Simulation summary

compound	functional	remark	result
interface of InP with In$_{0.875}$Ga$_{0.125}$As$_{0.375}$P$_{0.625}$ on InP(001)	HSE06 + SOC	-	conduction band lineup (In$_{0.875}$Ga$_{0.125}$As$_{0.375}$P$_{0.625}$ measured from InP) -0.194 eV; valence band lineup (InP measured from In$_{0.875}$Ga$_{0.125}$As$_{0.375}$P$_{0.625}$) -0.205 eV; theoretical E$_g$(InP) 1.384 eV; theoretical E$_g$(In$_{0.875}$Ga$_{0.125}$As$_{0.375}$P$_{0.625}$) 0.985 eV
interface of Si$_{0.125}$Ge$_{0.875}$ with Al$_{0.4375}$Ga$_{0.5625}$As on GaAs(110)	HSE06 + SOC	this method failed a lab check: barrier for electrons	conduction band lineup (Al$_{0.4375}$Ga$_{0.5625}$As measured from Si$_{0.125}$Ge$_{0.875}$) 0.360 eV
interface of GaAs with In$_{0.0625}$Al$_{0.9375}$As$_{0.4375}$P$_{0.5625}$ on GaAs(001)	HSE06 + SOC	-	conduction band lineup (In$_{0.0625}$Al$_{0.9375}$As$_{0.4375}$P$_{0.5625}$ measured from GaAs) -0.101 eV; valence band lineup (GaAs measured from In$_{0.0625}$Al$_{0.9375}$As$_{0.4375}$P$_{0.5625}$) 0.729 eV; theoretical E$_g$(GaAs) 1.304 eV; theoretical E$_g$(In$_{0.0625}$Al$_{0.9375}$As$_{0.4375}$P$_{0.5625}$) 1.932 eV
interface of Al$_{0.375}$Ga$_{0.625}$P with Al$_{0.0625}$Ga$_{0.9375}$P on GaP(001)	HSE06 + SOC	-	conduction band lineup (Al$_{0.0625}$Ga$_{0.9375}$P measured from Al$_{0.375}$Ga$_{0.625}$P) 0.189 eV; valence band lineup (Al$_{0.375}$Ga$_{0.625}$P measured from Al$_{0.0625}$Ga$_{0.9375}$P) -0.179 eV; theoretical E$_g$(Al$_{0.375}$Ga$_{0.625}$P) 2.215 eV; theoretical E$_g$(Al$_{0.0625}$Ga$_{0.9375}$P) 2.225 eV
interface of Zn$_{0.25}$Cd$_{0.75}$S$_{0.75}$Se$_{0.25}$ with ZnS$_{0.125}$Se$_{0.5}$Te$_{0.375}$ on InP(001)	HSE06 + SOC	-	conduction band lineup (ZnS$_{0.125}$Se$_{0.5}$Te$_{0.375}$ measured from Zn$_{0.25}$Cd$_{0.75}$S$_{0.75}$Se$_{0.25}$) 0.587 eV; valence band lineup (Zn$_{0.25}$Cd$_{0.75}$S$_{0.75}$Se$_{0.25}$ measured from ZnS$_{0.125}$Se$_{0.5}$Te$_{0.375}$) -0.845 eV; theoretical E$_g$(Zn$_{0.25}$Cd$_{0.75}$S$_{0.75}$Se$_{0.25}$) 1.989 eV; theoretical E$_g$(ZnS$_{0.125}$Se$_{0.5}$Te$_{0.375}$) 1.731 eV
interface of GaAs$_{0.375}$Sb$_{0.625}$ with Al$_{0.9375}$Ga$_{0.0625}$As$_{0.5}$Sb$_{0.5}$ on InAs$_{0.3125}$P$_{0.6875}$(110)	HSE06 + SOC	-	conduction band lineup (Al$_{0.9375}$Ga$_{0.0625}$As$_{0.5}$Sb$_{0.5}$ measured from GaAs$_{0.375}$Sb$_{0.625}$) 0.453 eV; valence band lineup (GaAs$_{0.375}$Sb$_{0.625}$ measured from Al$_{0.9375}$Ga$_{0.0625}$As$_{0.5}$Sb$_{0.5}$) 0.531 eV; theoretical E$_g$(GaAs$_{0.375}$Sb$_{0.625}$) 0.588 eV; theoretical E$_g$(Al$_{0.9375}$Ga$_{0.0625}$As$_{0.5}$Sb$_{0.5}$) 1.572 eV
interface of In$_{0.4375}$Ga$_{0.5625}$As with In$_{0.3125}$Al$_{0.6875}$As on In$_{0.625}$Al$_{0.375}$P(110)	HSE06 + SOC	-	conduction band lineup (In$_{0.3125}$Al$_{0.6875}$As measured from In$_{0.4375}$Ga$_{0.5625}$As) 0.594 eV; valence band lineup (In$_{0.4375}$Ga$_{0.5625}$As measured from In$_{0.3125}$Al$_{0.6875}$As) 0.400 eV; theoretical E$_g$(In$_{0.4375}$Ga$_{0.5625}$As) 0.785 eV; theoretical E$_g$(In$_{0.3125}$Al$_{0.6875}$As) 1.778 eV
interface of Y$_{0.5}$Bi$_{0.5}$ScO$_3$ with CaHf$_{0.25}$Ti$_{0.75}$O$_3$ on NaTaO$_3$(001)	a dielectric-dependent hybrid + SOC	this method failed a lab check: barrier for electrons	conduction band lineup (CaHf$_{0.25}$Ti$_{0.75}$O$_3$ measured from Y$_{0.5}$Bi$_{0.5}$ScO$_3$) -1.236 eV
interface of Hg$_{0.0625}$Mg$_{0.9375}$S with Cd$_{0.125}$Mg$_{0.875}$S on Zn$_{0.5625}$Cd$_{0.4375}$S(001)	HSE06 + SOC	-	conduction band lineup (Cd$_{0.125}$Mg$_{0.875}$S measured from Hg$_{0.0625}$Mg$_{0.9375}$S) 0.194 eV; valence band lineup (Hg$_{0.0625}$Mg$_{0.9375}$S measured from Cd$_{0.125}$Mg$_{0.875}$S) 0.073 eV; theoretical E$_g$(Hg$_{0.0625}$Mg$_{0.9375}$S) 3.779 eV; theoretical E$_g$(Cd$_{0.125}$Mg$_{0.875}$S) 4.046 eV
Zn0.1875Mg0.8125Te/MgTe on CdTe(001)	HSE06 + SOC	-	conduction band lineup (MgTe measured from Zn$_{0.1875}$Mg$_{0.8125}$Te) 0.143 eV; valence band lineup (Zn$_{0.1875}$Mg$_{0.8125}$Te measured from MgTe) 0.179 eV; theoretical E$_g$(Zn$_{0.1875}$Mg$_{0.8125}$Te) 2.613 eV; theoretical E$_g$(MgTe) 2.935 eV
interface of AlAs$_{0.5}$Sb$_{0.5}$ with GaSb on GaSb(001)	HSE06 + SOC	-	conduction band lineup (GaSb measured from AlAs$_{0.5}$Sb$_{0.5}$) -0.116 eV; valence band lineup (AlAs$_{0.5}$Sb$_{0.5}$ measured from GaSb) -0.614 eV; theoretical E$_g$(AlAs$_{0.5}$Sb$_{0.5}$) 1.320 eV; theoretical E$_g$(GaSb) 0.589 eV
In0.8125Al0.1875P/GaAs0.625P0.375 on AlAs(001)	HSE06 + SOC	-	conduction band lineup (GaAs$_{0.625}$P$_{0.375}$ measured from In$_{0.8125}$Al$_{0.1875}$P) 0.074 eV; valence band lineup (In$_{0.8125}$Al$_{0.1875}$P measured from GaAs$_{0.625}$P$_{0.375}$) -0.377 eV; theoretical E$_g$(In$_{0.8125}$Al$_{0.1875}$P) 1.870 eV; theoretical E$_g$(GaAs$_{0.625}$P$_{0.375}$) 1.567 eV
interface of Zn$_{0.0625}$Cd$_{0.9375}$Te with MgSe$_{0.125}$Te$_{0.875}$ on MgS$_{0.0625}$Te$_{0.9375}$(001)	HSE06 + SOC	-	conduction band lineup (MgSe$_{0.125}$Te$_{0.875}$ measured from Zn$_{0.0625}$Cd$_{0.9375}$Te) 0.824 eV; valence band lineup (Zn$_{0.0625}$Cd$_{0.9375}$Te measured from MgSe$_{0.125}$Te$_{0.875}$) 0.763 eV; theoretical E$_g$(Zn$_{0.0625}$Cd$_{0.9375}$Te) 1.274 eV; theoretical E$_g$(MgSe$_{0.125}$Te$_{0.875}$) 2.860 eV
interface of In$_{0.3125}$Ga$_{0.6875}$As$_{0.75}$Sb$_{0.25}$ with Al$_{0.125}$Ga$_{0.875}$As$_{0.375}$Sb$_{0.625}$ on InP(001)	HSE06 + SOC	-	conduction band lineup (Al$_{0.125}$Ga$_{0.875}$As$_{0.375}$Sb$_{0.625}$ measured from In$_{0.3125}$Ga$_{0.6875}$As$_{0.75}$Sb$_{0.25}$) 0.538 eV; valence band lineup (In$_{0.3125}$Ga$_{0.6875}$As$_{0.75}$Sb$_{0.25}$ measured from Al$_{0.125}$Ga$_{0.875}$As$_{0.375}$Sb$_{0.625}$) -0.205 eV; theoretical E$_g$(In$_{0.3125}$Ga$_{0.6875}$As$_{0.75}$Sb$_{0.25}$) 0.495 eV; theoretical E$_g$(Al$_{0.125}$Ga$_{0.875}$As$_{0.375}$Sb$_{0.625}$) 0.828 eV
interface of Cd$_{0.8125}$Mg$_{0.1875}$Se with Zn$_{0.125}$Cd$_{0.875}$Se on ZnTe(001)	HSE06 + SOC	-	conduction band lineup (Zn$_{0.125}$Cd$_{0.875}$Se measured from Cd$_{0.8125}$Mg$_{0.1875}$Se) -0.151 eV; valence band lineup (Cd$_{0.8125}$Mg$_{0.1875}$Se measured from Zn$_{0.125}$Cd$_{0.875}$Se) -0.159 eV; theoretical E$_g$(Cd$_{0.8125}$Mg$_{0.1875}$Se) 1.740 eV; theoretical E$_g$(Zn$_{0.125}$Cd$_{0.875}$Se) 1.431 eV
interface of In$_{0.4375}$Al$_{0.5625}$As with In$_{0.5}$Al$_{0.0625}$Ga$_{0.4375}$As on InP(001)	HSE06 + SOC	-	conduction band lineup (In$_{0.5}$Al$_{0.0625}$Ga$_{0.4375}$As measured from In$_{0.4375}$Al$_{0.5625}$As) -0.536 eV; valence band lineup (In$_{0.4375}$Al$_{0.5625}$As measured from In$_{0.5}$Al$_{0.0625}$Ga$_{0.4375}$As) -0.250 eV; theoretical E$_g$(In$_{0.4375}$Al$_{0.5625}$As) 1.528 eV; theoretical E$_g$(In$_{0.5}$Al$_{0.0625}$Ga$_{0.4375}$As) 0.742 eV